DFT results

Formula, Case, Functional, Remark, Result
"dehydrated amorphous SiO₂ with strained, exposed Si sites and 1.4 free OH/nm²", "C atom (in C4H8O; bonded to 2 H and 2 C; one of 2 alike) of reacted butanal (inserted into a surface Si-O bond), adsorbate coverage of 0.69 per nm²", r²SCAN ΔSCF on r²SCAN+rVV10 geometries, "its lab check passed, but had no case like this; one small patch, and a learned potential made the glass; the surface is metastable, as it has a lower form; other products may be lower", "C 1s core ionization energy (relative to the vacuum level of the surface with no adsorbate, calibrated using one experimental peak) 290.30 eV"
"bare, unpassivated (0001) surface of the α polymorph of Al₂O₃", "C atom (bonded to H and 2 C) of intact adsorbed acetylacetone (enol), adsorbate coverage of 0.73 per nm²", PBEsol ΔSCF on r²SCAN+rVV10 geometries, "at best metastable, as a reacted form is lower; less sure, as electrons probably drifted into a level that the hole pulls down", "C 1s core ionization energy (relative to the vacuum level of the surface with no adsorbate, calibrated using one experimental peak) 290.61 eV"
bare Mo(110), "C atom (in CO; bonded to O, and to 3 Mo of the surface; one of 2 alike) of the adsorbed product of the step W(CO)5* → W(CO)4* + CO* (earlier: W(CO)6 dissociates at its bond to CO), coverage 0.89 per nm²", PBEsol ΔSCF on r²SCAN+rVV10 geometries, "its lab check passed, but had no case like this; the product may have lower forms", Fermi-referenced C 1s XPS binding energy calibrated to a single measured peak 284.94 eV
clean Ru(0001) surface, "C atom (in C6H5S; bonded to H and 2 C, and to Ru of the surface; C-C 1.44 Å, C-surface Ru 2.18 Å; one of 2 alike) of reacted PhSH (split into C6H5S (on Ru) and H (on Ru)), adsorbate coverage of 0.99 per nm²", PBEsol ΔSCF on r²SCAN+rVV10 geometries, "its lab check passed, but had no case like this; other products may be lower", Fermi-referenced C 1s XPS binding energy calibrated to a single measured peak 284.29 eV
"bare Si(100), with buckled dimers (p(2×2))", "C atom (bonded to 3 H and C) of intact adsorbed HNEtMe, coverage 0.85 per nm²", PBEsol ΔSCF on r²SCAN+rVV10 geometries, -, "C 1s core ionization energy (relative to the vacuum level of the surface with no adsorbate, calibrated using one experimental peak) 290.54 eV"
"hydroxylated monoclinic HfO2(-111), with 2.3 terminal OH and 2.3 bridging OH per nm²", "C atom (in C9H17HfN2; bonded to H, 2 C and Hf; one of 5 alike) of the adsorbed product of the step O-H* + HfCp(NMe2)3 → O-Hf(C5H5)(NMe2)2* + HNMe2, coverage 0.76 per nm²", HSE06 ΔSCF on r²SCAN+rVV10 geometries, "its lab check passed, but had no case like this; the product may have lower forms", "C 1s core ionization energy (relative to the vacuum level of the surface with no adsorbate, calibrated using one experimental peak) 289.70 eV"
bare W(110), "C atom (in C3H9Si; bonded to 3 H and Si) of the adsorbed product of the step SiMe3(NMe2) → SiMe3* + NMe2*, coverage 0.88 per nm²", RPBE ΔSCF on r²SCAN+rVV10 geometries, "its lab check passed, but had no case like this; the product may have lower forms", Fermi-referenced C 1s XPS binding energy calibrated to a single measured peak 283.91 eV
clean NiSi(010) surface (indexed in Pnma with b as the shortest axis), "C atom (bonded to 3 H and In; one of 2 alike) of intact adsorbed InMe3, adsorbate coverage of 0.89 per nm²", PBEsol ΔSCF on r²SCAN+rVV10 geometries, "its lab check passed, but had no case like this; the thin slab distorts; the surface is metastable, as it has a lower form; partly dissociated, with a bond stretched by over 18%; at best metastable, as a reacted form is lower", Fermi-referenced C 1s XPS binding energy calibrated to a single measured peak 283.39 eV
β-Si3N4(0001) with 6.0 F and 6.0 NH per nm², "C atom (in C4H12HfO4; bonded to 3 H and O; C-O 1.45 Å) of reacted Hf(OMe)4 (turned into C4H12FHfO4 (with F from the slab, on Si)), adsorbate coverage of 0.67 per nm²", HSE06 ΔSCF on r²SCAN+rVV10 geometries, "its lab check passed, but had no case like this; other products may be lower", "C 1s core ionization energy (relative to the vacuum level of the surface with no adsorbate, calibrated using one experimental peak) 292.00 eV"
"bare CoSi2(111), ending in a Si-Co-Si trilayer", "C atom (in C4F5; bonded to F and 2 C) of reacted hexafluorobutadiene (split into C4F5 (on Co and Si) and F (on Si)), coverage 0.91 per nm²", PBEsol ΔSCF on r²SCAN+rVV10 geometries, "its lab check passed, but had no case like this; other products may be lower", Fermi-referenced C 1s XPS binding energy calibrated to a single measured peak 285.26 eV
gaseous phenol, "C atom (bonded to H and 2 C; the 2nd highest in binding energy of 3 such; one of 2 alike), isolated molecular species", r²SCAN ΔSCF on r²SCAN+rVV10 geometries, -, "C 1s XPS binding energy on the vacuum scale with single-line experimental calibration 290.12 eV; C 1s core-level shift with respect to C bound to 4 H atoms in gaseous CH₄ -0.72 eV; C 1s XPS shift due to initial-state effects, relative to C with 4 bonded H neighbors in CH₄ vapor 0.62 eV; electronic relaxation part of the carbon 1s XPS shift, referenced to C attached to 4 H in CH₄ vapour -1.34 eV"
gaseous tetraethoxysilane (Si(OEt)4), "C atom (bonded to 2 H, O and C; one of 4 alike), isolated molecule", PBEsol ΔSCF on r²SCAN+rVV10 geometries, -, C 1s XPS binding energy on the vacuum scale with single-line experimental calibration 291.99 eV; C 1s core-level shift with respect to C bound to 4 H atoms in gaseous CH₄ 1.15 eV